formula & case & theory & remark & ⟨d_bond⟩ in cation layer 7 from the P+ face [Å] & ⟨d_bond⟩ in cation layer 8 from the P+ face [Å] \\
\hline
a free-standing (101) film of 8 cation layers cut from polar orthorhombic (Pca21) Hf0.5Zr0.5O2 & polar axis c, Hf and Zr in alternate planes, at +1.5% biaxial strain, with 1 × (OH⁻ added on the positive face and H⁺ added on the negative face) per 38 Å² cell & r2SCAN+rVV10 & not checked against measurements & 2.145 & 2.072 \\
unsupported 8-cation-layer (011) slab cleaved from ferroelectric o-ZrO2 (Pca21) & polar axis: c, biaxial strain: -3%, adsorbates: none & r2SCAN+rVV10 & not checked against measurements; it may have no barrier to the lower form; only metastable & 2.119 & 2.082 \\